{"formula": "Mg6O8Zr", "sg": "Fm-3m", "xc": "GW (G0W0 from HSE06)", "calculated minimum direct energy gap [eV]": 7.484}
{"formula": "AlB3N4", "sg": "P-4m2", "case": "+1.5% uniaxial strain along [110]", "xc": "DFT (PBEsol)", "calculated minimum direct energy gap [eV]": 3.209}
{"formula": "La4N2Se3", "sg": "C2/c", "xc": "DFT (PBEsol)", "calculated minimum direct energy gap [eV]": 1.566}
{"formula": "Cd2S4Th", "sg": "Cmmm", "xc": "MGGAC", "calculated minimum direct energy gap [eV]": 1.445}
{"formula": "CdO6SeZr", "sg": "P312", "xc": "GW (G0W0 from r²SCAN)", "calculated minimum direct energy gap [eV]": 3.623}
{"formula": "ordered Mg0.5Hg0.5S", "sg": "R-3m", "xc": "RS-DDH", "calculated minimum direct energy gap [eV]": 3.430}
{"formula": "Cd5HgSe2Te4", "sg": "P3m1", "xc": "LC-ωPBE", "calculated minimum direct energy gap [eV]": 5.085}
{"formula": "CGe3Si2", "sg": "I-4m2", "case": "biaxially strained by +0.5% in the (001) plane", "xc": "HSE06 hybrid DFT", "remark": "doubtful", "calculated minimum direct energy gap [eV]": 0.217}
{"formula": "Br4HgLi2", "sg": "I-42m", "case": "pressure: 0.5 GPa", "xc": "mTASK", "calculated minimum direct energy gap [eV]": 3.809}
{"formula": "GeO3Zn", "sg": "Amm2", "case": "ε = +2.4% along [010], all other strain components zero", "xc": "r²SCANh", "calculated minimum direct energy gap [eV]": 2.957}
{"formula": "Li2N2Ti", "sg": "P-3m1", "case": "uniaxial strain ∥ [1-100]: -1.2%", "xc": "HSE06 hybrid DFT", "calculated minimum direct energy gap [eV]": 2.545}
{"formula": "As2LaLi3", "sg": "P-3m1", "case": "using the Li3LaSb2 cell parameters", "xc": "r²SCANh", "calculated minimum direct energy gap [eV]": 1.829}
{"formula": "orthorhombic BeN2Si", "case": "pressure: 5 GPa", "xc": "DD-PBE0", "calculated minimum direct energy gap [eV]": 7.302}
{"formula": "Li2CuP", "sg": "F-43m", "xc": "r2SCAN meta-GGA", "remark": "doubtful: two programs disagree under PBEsol", "calculated minimum direct energy gap [eV]": 1.969}
{"formula": "Ag2GeMgO4", "sg": "I-4", "xc": "HISS", "calculated minimum direct energy gap [eV]": 3.095}
{"formula": "N4Si2Zr", "sg": "R3m", "case": "using the ZrGe2N4 cell parameters", "xc": "HSEsol", "calculated minimum direct energy gap [eV]": 2.871}
{"formula": "Ga2S2Te", "sg": "Cc", "case": "uniaxial strain ∥ [100]: -1.5%", "xc": "HSE06 hybrid DFT", "calculated minimum direct energy gap [eV]": 2.667, "strain energy E_s [meV/atom]": 0.895, "uniaxial normal stress (compression negative) [GPa]": -0.743}
{"formula": "alpha-Ga2O3", "sg": "R-3c", "case": "uniaxial strain ∥ [1-100]: +1.5%", "xc": "mBEEF", "calculated minimum direct energy gap [eV]": 3.494, "lab value": "unstrained Ga2O3 (α (corundum), R-3c): smallest direct gap 5.3 eV"}
{"formula": "AuAlSe2", "sg": "R-3m", "case": "on the lattice of AuAlS2", "xc": "HSE06 hybrid DFT", "calculated minimum direct energy gap [eV]": 2.884}
{"formula": "Al2As5GaIn2", "sg": "I-4m2", "case": "using the In2GaAl2P5 cell parameters", "xc": "r²SCAN+D3(BJ)-ATM", "calculated minimum direct energy gap [eV]": 1.521}
{"formula": "Sr2BiI", "sg": "R-3m", "case": "on the lattice of Ca2BiI", "xc": "vdW-DF-cx", "calculated minimum direct energy gap [eV]": 1.194}
{"formula": "BaI6K2Sn", "sg": "R3", "case": "uniaxial strain ∥ [11-20]: +1.6%", "xc": "r²SCAN+D3(BJ)+SOC", "calculated minimum direct energy gap [eV]": 2.998}
{"formula": "Br6Rb2Se", "sg": "Fm-3m", "case": "using the Rb2SeCl6 cell parameters", "xc": "r²SCAN+D3(BJ)", "calculated minimum direct energy gap [eV]": 2.228}
{"formula": "In3Al2As5", "sg": "R3m", "case": "at 1 GPa", "xc": "HSE06 hybrid DFT", "calculated minimum direct energy gap [eV]": 1.101}